[DFT (r2SCAN)] orthorhombic Ru4Sr2Si3Ge (space group Amm2): volume per atom = 18.6 A^3/atom
[DFT (LDA)] orthorhombic NiPtIrHf (space group Pmmm): formation enthalpy = -0.85 eV/atom
[MACE-MPA-0+D3(BJ) (machine-learned potential)] orthorhombic TiNa2K2Te4 (space group C222), ε_biax = +1% in the (100) plane (remark: without LO-TO splitting): ω_max(Γ) = 290 1/cm
[DFT (r2SCAN)] monoclinic CaC2N2Se2 (space group C2/c), under uniaxial strain of +2.4% in the [010] direction: frequency of the lowest Γ-point optical mode (negative values denote imaginary frequencies) = 47.30 1/cm
[PET-OMAD-S (machine-learned potential)] monoclinic Al2Ag2Se3S (space group C2): arithmetic mean of the Voigt and Reuss shear moduli = 15.66 GPa, Young's modulus (Voigt–Reuss–Hill average) = 41.57 GPa, maximum phonon frequency at Γ (simulation cell) = 408.3 1/cm, mixing enthalpy with respect to I-42d AgAlSe2 and I-42d AgAlS2 = 1.963 meV atom⁻¹, Poisson's ratio (Hill) = 0.327, longitudinal sound velocity v_l (polycrystalline) = 3.549 km/s
[DFT (PBEsol)] SmNi2P2 (space group Fmmm), +2% biaxial strain in the (001) plane: longest center-to-vertex distance in the Ni coordination polyhedron = 2.276 angstrom, ε_⊥ (normal to the (001) plane) = -1.653 %
[PET-OMAD-S+D3(BJ) (machine-learned potential)] trigonal Ca2SrP2 (space group P-3m1): arithmetic mean of the Voigt and Reuss shear moduli = 23.45 GPa, Young's modulus (Voigt–Reuss–Hill average) = 59.50 GPa, stiffness matrix element C11 = 85.59 GPa, stiffness matrix element C12 = 33.47 GPa, stiffness matrix element C13 = 35.79 GPa, stiffness matrix element C33 = 39.45 GPa
[DFT (PBEsol)] rhombohedral AlGa3As2Sb2 (space group R3m), under uniaxial strain of +2% in the [1-100] direction: frequency of the lowest Γ-point optical mode (negative values denote imaginary frequencies) = 38.09 1/cm